r2SCAN run on scheelite-type GdVO4, (112) surface finished: surface energy = 1.00 J/m²
r2SCAN run on LuTiB4 in P6/mmm, (0001) surface finished: surface energy = 3.23 J/m²
PBEsol run on Hf3C2O in C2/m, (001) surface finished: surface energy = 2.13 J/m²
r2SCAN run on BaLaF5 in C2/c, (100) surface finished: surface energy = 0.51 J/m²
r2SCAN run on BeSnAsP in Cc, (22-3) surface finished: surface energy = 0.94 J/m²
r2SCAN run on Y4CoCu3 in Pm, (201) surface finished: surface energy = 1.25 J/m²
PBEsol run on Sc4Zn in C2/m, (10-1) surface finished: surface energy = 1.35 J/m²
r2SCAN run on CaIn2 in P6_3/mmc, (0001) surface finished: surface energy = 0.80 J/m²